Simulation summary

Q: What does r2SCAN+U give for CaCr3(BO3)4 in R32?
A: The absolute value of eQV_zz/h at the chromium nucleus is 13.9 MHz and the frequency of the uppermost Cr NQR line is 7.07 MHz.

Q: What does r2SCAN give for IrGaAl4 in I41/amd?
A: The iridium 5d density of states at the Fermi energy per eV per iridium atom is 0.23, the gallium 4s density of states at the Fermi energy per eV per gallium atom is 0.023, the gallium 4p density of states at the Fermi energy per eV per gallium atom is 0.36 and the aluminum 3p density of states at the Fermi energy per eV per aluminum atom is 0.24.

Task: estimate the r2SCAN result for Y3Ni2Ga9 in Immm.
Answer: 4p-projected electron count per Ga site in the occupied bands 2.2 and gallium 4p band centre (filled states only, Fermi level at zero) -3.58 eV

Q: What does r2SCAN give for Mg4Pd2In3 in C2/m?
A: The average Bader charge of Mg is 1.51 e, the average Bader charge of Pd is -1.88 e and the average Bader charge of In is -0.76 e.

Task: estimate the r2SCAN result for MgSi in Cmcm.
Answer: L* (CIELAB colour) 69, a* coordinate in CIELAB color space 1, CIELAB yellow-blue coordinate b* -13 and CIELAB chroma C* 13

Task: estimate the r2SCAN+U+rVV10 result for TlMnICl2 in P21/m.
Answer: antiferromagnetic transition temperature 11 K, mean-field transition temperature TMF 54 K, asymptotic Curie temperature -60 K, spin-wave bandwidth 5.9 meV, maximum spin-wave velocity 4.1 km/s and lowest magnon velocity 0.59 km/s

Task: estimate the r2SCAN result for Ta2RhPt in Cmmm.
Answer: ΔHf -0.61 eV atom⁻¹

Task: estimate the r2SCAN+U result for CuMn(PO4)2 in P21/m.
Answer: calculated energy gap Eg in the insulating spin channel 0.56 eV

Q: What does r2SCAN+rVV10 give for SrPb2MgCl8 in P2/m?
A: The average QTAIM atomic volume of Sr is 19.3 Å³, the average QTAIM atomic volume of Pb is 24.0 Å³, the average QTAIM atomic volume of Mg is 5.7 Å³ and the average QTAIM atomic volume of Cl is 33.5 Å³.

Task: estimate the r2SCAN result for Ag2Sc2TiS6 in P-31m.
Answer: closest Ti–S contact distance 2.46 Å, closest Sc–S contact distance 2.57 Å and closest Ag–S contact distance 2.76 Å

Q: What does r2SCAN+rVV10 give for C14H10ClNO2 in P-1?
A: The 2p-projected electron count per N site in the occupied bands is 3.2, the occupied N 2p band center relative to the valence band maximum is -5.90 eV, the 3p-projected electron count per Cl site in the occupied bands is 5.1 and the occupied Cl 3p band center relative to the valence band maximum is -3.52 eV.

Q: What does r2SCAN+rVV10 give for NaAm5Se8 in I-4?
A: The americium 6d density of states at the Fermi energy per eV per americium atom is 0.16, the americium 5f density of states at the Fermi energy per eV per americium atom is 1.86 and the selenium 4p density of states at the Fermi energy per eV per selenium atom is 0.33.